HSE06 on r²SCAN geometries gives an In atom (bonded to 5 O and 1 H; to 5 O without the defect; 2.14 Å from the defect) at interstitial H (charge -1; as H on metal; nearest metals Zn at 1.6 Å, In at 2.1 Å, In at 2.9 Å, In at 3.0 Å and In at 3.1 Å) in a-InGaZnO (In:Ga:Zn = 4:2:3) (remark: such values missed their lab check, which had only other elements; a learned potential made the glass; usually not the lowest form at this charge) a quadrupole coupling C_Q of ¹¹⁵In of -163 MHz.
PBE0-D3(BJ)/SMD//B3LYP-D4 with no outer waters gives Fe(NO3)2(H2O)4+ + NO3- = Fe(NO3)3(H2O)2 + 2 H2O (in aqueous solution) (ligand, in any protonation state: nitrate) (remark: the same calculation in ωB97M-V/SMD missed its lab check; the method's mean absolute error on like measurements is 8.8 log units) a log10 of the binding constant at 25 °C of 5.0.
ωB97M-V/SMD//B3LYP-D4 with 12 explicit outer waters predicts that the complex formation equilibrium [La(H2O)9]³⁺ + C2H6O7P2²⁻ ⇄ [La(C2H6O7P2)(H2O)6]⁺ + 3 H2O in aqueous medium (ligand, in any protonation state: 1-hydroxyethane-1,1-diphosphonate) (remark: this method missed its lab check; the method's mean absolute error on like measurements is 1.8 log units) has a log10 of the binding constant at 25 °C of 8.6 and a standard Gibbs energy of reaction at 25 °C of -49.1 kJ/mol.
binary-encounter-Bethe (BEB) theory on Hartree-Fock orbitals with an ωB97M-V threshold gives gaseous ReO(OMe) (name: methoxooxorhenium) (remark: not checked against measurements; Hartree-Fock's electronic state may differ from DFT's) an electron-impact ionization rate coefficient (Maxwellian electrons, kT = 2 eV) of 3.2e-16 m³/s, an electron-impact ionization rate coefficient (Maxwellian electrons, kT = 3 eV) of 2.3e-15 m³/s, an electron-impact ionization rate coefficient (Maxwellian electrons, kT = 5 eV) of 1.4e-14 m³/s and an electron-impact ionization rate coefficient (Maxwellian electrons, kT = 10 eV) of 6.9e-14 m³/s.
HSE06 (relaxed in HSE06) predicts that Cl_O in a-InGaZnO4 (cooling rate 3 K/ps) (first shell of the O site before the defect is introduced: Ga at 1.84 Å, In at 2.06 and 2.12 Å) (remark: a learned potential made the glass; not checked against measurements; one site in one model; the ion has left its site, so it's more like an interstitial near a neutral vacancy; includes a lasting rearrangement of the glass) has a transition level below conduction band (+1/-1) of -0.65 eV.
r2SCAN gives a freestanding 1.16 nm (100) film of Ir (space group No. 225) (slab of 6 atomic layers, ordered F adlayer (6.7 atoms/nm²) on the top surface, 300 K, transport along [001]) (remark: not checked against measurements) a ballistic conductance per width (Fermi level shifted by -0.2 eV) of 21.1 G₀/nm, a ballistic conductance per width (Fermi level shifted by -0.1 eV) of 19.7 G₀/nm, a ballistic conductance per width (Fermi level shifted by +0.1 eV) of 19.3 G₀/nm and a ballistic conductance per width (Fermi level shifted by +0.2 eV) of 18.1 G₀/nm.
ωB97M-V//ωB97X-D3(BJ) gives the gas-phase dissociative electron attachment e⁻ + RuHF2 → RuHF⁻ + F (remark: not checked against measurements) a thermochemical threshold energy at 0 K of 2.83 eV.
r²SCAN + a Boltzmann size-effect model predicts that LuNi2Ge2 (space group No. 139) (monocrystalline with (001) top facet, current flow in the plane of that facet and normal to [100], zero surface specularity) (remark: not checked against measurements; its bulk resistivity comes from a calculation that missed its lab check) has a square-wire resistivity at 295 K (5 nm wide) of 59.0 μΩ cm, a square-wire resistivity at 295 K (10 nm wide) of 44.6 μΩ cm and a square-wire resistivity at 295 K (20 nm wide) of 37.3 μΩ cm.
rev-vdW-DF2 gives the band of the bend of OH bonded to Si (the lower in wavenumber of 2 such; one mode per cell) at the reacting site before the step O-H* + SiPh(OMe)3 → O-SiPh(OMe)2* + MeOH on α-cristobalite SiO2(101) surface with 4.9 single silanol groups per nm² (A_cell = 1.6 nm²) (remark: such values missed their lab check in r2SCAN+rVV10) a harmonic wavenumber of 910 cm-1.
r²SCAN+rVV10 gives the reaction Cl* + H* → HCl(g) (recombinative desorption) at the two atoms of one dimer (Si-Cl and Si-H) on otherwise hydrogen-terminated silicon (001)-(2×1) with one antimony atom in the nearest equivalent top site not bonded to the reaction site (no H on Sb, 2.36 nm² surface cell) a zero-point correction to the reaction energy (to the separated products) of -0.08 eV.
a collision-limit estimate on r²SCAN-D4//PBE0-D3(BJ) predicts that the gas-phase reaction InMe3(NHMe2) → InMe3 + HNMe2 (remark: not checked against measurements) has a log10 of an upper bound on the high-pressure rate constant in s⁻¹ (200 °C) of 9.8, a log10 of an upper bound on the high-pressure rate constant in s⁻¹ (300 °C) of 11.2 and a log10 of an upper bound on the high-pressure rate constant in s⁻¹ (400 °C) of 12.2.
r²SCAN+rVV10//rev-vdW-DF2 gives the reaction Al(C2H5)3* → Al(C2H5)2* + C2H5* on Al/Co-terminated CoAl(110) (remark: this method puts whole depositions too far uphill; the slab's lower magnetic state isn't used) a reaction energy (each species adsorbed separately) of -0.84 eV.
ωB97M-V//ωB97X-D3(BJ) predicts that the gas-phase dissociative ionization e⁻ + NbMe → Nb⁺ + CH3 + 2 e⁻ (remark: not checked against measurements; an atom's spin-orbit lowering may be too small) has a thermochemical threshold energy at 0 K of 9.11 eV.
optB88-vdW//rev-vdW-DF2 predicts that the decomposition of chemisorbed or physisorbed Ti(NH3)Br3 to surface-bound Ti(NH2)Br3 and H on N/Ti-terminated TiN(100) (remark: the same calculation in rev-vdW-DF2 missed its lab check) has an activation barrier from the adsorbed reactant of 0.52 eV.
rev-vdW-DF2 gives Hf(NEtMe)4 adsorbed on bare Cu(111) (0.67 intact molecules per nm²) a shortest bond from adsorbate Hf to surface Cu of 3.12 Å.
optB88-vdW//r²SCAN+rVV10 gives the reaction HfCp(OMe)3 → C8H13HfO3* + H* (by C-H scission; HfCp(OMe)3 = (cyclopentadienyl)trimethoxohafnium) at a full inhibitor layer of (dimethylamino)trimethylsilane (bound by SiMe3(NMe2) → SiC5H14N* + ½ H2; 2.0 per nm²), less one molecule per cell, on W (110), bare (slab cell with a surface area of 1.48 nm²) (remark: not checked against measurements; other bonds change too) a reaction energy (from the separated reactants to the adsorbed products) of -4.05 eV.